According to PBEsol+U+V (U and V by linear response), MgNi4O8 [R-3m] (element: Ni) has a maximum local magnetic moment (PBEsol+U+V) of 1.69 μ_B.
According to HSE06, Ge3Si [P-4m2] has a calculated bandgap of 0.95 eV.
At the r²SCAN+rVV10 level, TaCoO4 [C2/m] (spin polarization neglected) shows a calculated minimum vertical gap between the valence and conduction bands of 1.18 eV.
At the HSE06 level, Mg2ScSbO6 [R3] shows a calculated bandgap of 5.68 eV.
According to r2SCAN, the (11-2) Al8CoFe2 surface [C2/m] has a work function of 4.46 eV.
According to HSE06, 4H-BaMnO3 [P63/mmc] has a calculated bandgap of 3.42 eV.
According to r²SCAN+rVV10, 8H-ZnS [P63mc] has a conduction-band effective mass of 0.20 m0. As measured, ZnS (phase not stated) has an electron mass of 0.27 m_e.
At the r2SCAN level, the (11-1) Ga3ScN4 surface [Cm] shows a surface energy γ of 1.61 J/m2.
According to r2SCAN, RhCrGe [P-62m] has a calculated bandgap of 0.00 eV.
According to PBEsol, for its lowest face, V5Ba2O9 [P4/mmm] has an E_surf of 1.02 J/m2 and a Φ of 2.53 eV.
According to the study of adsorption in HSE06+D4 (starting from r²SCAN's structures), the (100) Sn3Ca2O8 surface [C2/m] has an E_ads of H2O (HSE06+D4) of -1.04 eV.
According to r²SCAN+rVV10, Zr2CuGe4 [Cmcm] has an atomic volume of 17.1 Å3/atom.